{"compound": "R-3m B13C2(01-12) on I4mm BaSrTi2O6(100) [perovskite (110)]", "method": "r²SCAN+rVV10", "minimum interfacial distance [angstrom]": 1.41, "interfacial dipole [eV]": 1.47}
{"compound": "P-3m1 TiTe2(0001) on R-3 ZnPdF6(0001)", "method": "r²SCAN+rVV10", "minimum interfacial distance [angstrom]": 2.84, "interfacial dipole [eV]": -3.15}
{"compound": "cubic Cu3Au(111)/tetragonal tellurium dioxide (100) junction", "method": "r²SCAN+rVV10", "minimum interfacial distance [angstrom]": 2.05, "interfacial dipole [eV]": 0.964}
{"compound": "orthorhombic hafnium monosilicide (210)/chalcopyrite CuBS2(101) junction", "method": "r²SCAN+rVV10", "minimum interfacial distance [angstrom]": 2.30, "interfacial dipole [eV]": -0.493}
{"compound": "bcc potassium(110)/antifluorite magnesium silicide (111) junction", "method": "r²SCAN+rVV10", "minimum interfacial distance [angstrom]": 3.56, "interfacial dipole [eV]": -0.361}
{"compound": "cubic LaZn(110)/cubic gallium antimonide (110) junction", "method": "r²SCAN+rVV10", "minimum interfacial distance [angstrom]": 2.61, "interfacial dipole [eV]": -1.02}
{"compound": "fcc copper(111)/trigonal SrMg2Sb2(10-11) junction", "method": "r²SCAN+rVV10", "minimum interfacial distance [angstrom]": 2.49, "interfacial dipole [eV]": 1.70}
{"compound": "cubic Cu3Au(100)/rock-salt magnesium oxide (100) junction", "method": "r²SCAN+rVV10", "minimum interfacial distance [angstrom]": 2.15, "interfacial dipole [eV]": 1.98}
{"compound": "hexagonal AuSn(0001)/cubic xenon(111) junction", "method": "r²SCAN+rVV10", "minimum interfacial distance [angstrom]": 3.79, "interfacial dipole [eV]": 0.510}
{"compound": "hexagonal Ta5N6(0001)/zinc-blende aluminum antimonide (111)A junction, fit 2", "method": "r²SCAN+rVV10", "minimum interfacial distance [angstrom]": 2.04, "interfacial dipole [eV]": 0.701}
{"compound": "orthorhombic Pt3Ge2(001)/orthorhombic iron diphosphide (010) junction", "method": "r²SCAN+rVV10", "minimum interfacial distance [angstrom]": 2.27, "interfacial dipole [eV]": -0.338}
{"compound": "tetragonal titanium aluminide (110)/chalcopyrite copper aluminum ditelluride (110) junction", "method": "r²SCAN+rVV10", "minimum interfacial distance [angstrom]": 2.57, "interfacial dipole [eV]": -0.291}
{"compound": "fcc aluminum(110)/tetragonal zinc silicon arsenide (110) junction", "method": "r²SCAN+rVV10", "minimum interfacial distance [angstrom]": 2.49, "interfacial dipole [eV]": -0.698}
{"compound": "Fm-3m Au(111) on R-3m B6P(0001)", "method": "r²SCAN+rVV10", "minimum interfacial distance [angstrom]": 2.12, "interfacial dipole [eV]": -0.183}
{"compound": "fcc silver(111)/trigonal samarium oxysulfide (01-11) junction, fit 2", "method": "r²SCAN+rVV10", "minimum interfacial distance [angstrom]": 2.33, "interfacial dipole [eV]": 1.10}
{"compound": "L12 NbRh3(100)/monoclinic boron carbide (010) junction", "method": "r²SCAN+rVV10", "minimum interfacial distance [angstrom]": 2.06}
{"compound": "rhombohedral nickel subsulfide (10-11)/orthorhombic PdP2O6(210) junction", "method": "r²SCAN+rVV10", "minimum interfacial distance [angstrom]": 1.95, "interfacial dipole [eV]": -2.59}
{"compound": "I41/amd Sn(100) on P63/mmc K3As(0001)", "method": "r²SCAN+rVV10", "minimum interfacial distance [angstrom]": 2.84, "interfacial dipole [eV]": 3.09}
{"compound": "cubic sodium chloride (100)/cubic copper tantalum selenide (100) junction", "method": "r²SCAN+rVV10", "minimum interfacial distance [angstrom]": 2.44}
{"compound": "Fm-3m Ag(111) on R-3m Sr3V2O8(0001)", "method": "r²SCAN+rVV10", "minimum interfacial distance [angstrom]": 2.65, "interfacial dipole [eV]": 2.06}
{"compound": "AlB2-type yttrium disilicide (11-20)/hexagonal BaAgSb(10-10) junction", "method": "r²SCAN+rVV10", "minimum interfacial distance [angstrom]": 2.40, "interfacial dipole [eV]": 0.0428}
{"compound": "P42/mnm MoO2(100) on R-3m B6P(10-11)", "method": "r²SCAN+rVV10", "minimum interfacial distance [angstrom]": 1.43, "interfacial dipole [eV]": 0.0476}
{"compound": "antiperovskite K3OI(100)/cubic Cu3VS4(100) junction", "method": "r²SCAN+rVV10", "minimum interfacial distance [angstrom]": 1.80}
{"compound": "rutile iridium oxide (100)/orthorhombic indium monosulfide (010) junction", "method": "r²SCAN+rVV10", "minimum interfacial distance [angstrom]": 2.08, "interfacial dipole [eV]": -0.233}
{"compound": "tetragonal TiGa3(001)/cubic zinc sulfide (100) junction", "method": "r²SCAN+rVV10", "minimum interfacial distance [angstrom]": 2.60, "interfacial dipole [eV]": 0.0378}
{"compound": "Fm-3m Au(111) on R-3 CaPtF6(11-20), fit 2", "method": "r²SCAN+rVV10", "minimum interfacial distance [angstrom]": 2.58, "interfacial dipole [eV]": -0.605}
{"compound": "fcc copper(100)/tetragonal Na2HgO2(001) junction", "method": "r²SCAN+rVV10", "minimum interfacial distance [angstrom]": 2.69, "interfacial dipole [eV]": 1.78}
{"compound": "trigonal Ni2In3(10-10)/cubic titanium cobalt antimonide (110) junction", "method": "r²SCAN+rVV10", "minimum interfacial distance [angstrom]": 2.37, "interfacial dipole [eV]": 0.213}
{"compound": "α2-Ti3Al(0001)/tetragonal BaZrN2(001) junction", "method": "r²SCAN+rVV10", "minimum interfacial distance [angstrom]": 1.94, "interfacial dipole [eV]": 3.51}
{"compound": "fcc aluminum(111)/anti-Ruddlesden–Popper Ca4Bi2O(001) junction", "method": "r²SCAN+rVV10", "minimum interfacial distance [angstrom]": 2.93, "interfacial dipole [eV]": 0.747}
{"compound": "hexagonal Pm(0001)/zircon-type yttrium orthovanadate (100) junction", "method": "r²SCAN+rVV10", "minimum interfacial distance [angstrom]": 2.36, "interfacial dipole [eV]": -1.07}
{"compound": "R-3c LaAlO3(01-12) on Fm-3m BaF2(111), fit 3", "method": "r²SCAN+rVV10", "minimum interfacial distance [angstrom]": 2.08}